Sc3Zn in Pm-3m by rev-vdW-DF2 => lowest ω_opt(Γ) (< 0 if imaginary) 120.9 cm-1
Mg2Pt in P6222, +1% biaxial strain in the (10-10) plane by PET-OMat-S (machine-learned potential) => E(ε) − E(0) 1.635 meV/atom, average in-plane stress (tensile positive) 1.363 GPa
ordered In0.25Al0.75N in P3m1, at 4 GPa by PBE+D4 => direction-averaged hole mass mh (harmonic mean) 0.723 m_e
Ga2PSbSe6, freestanding sheet by DFT (PBE) (remark: doubtful) => ionization potential 5.20 eV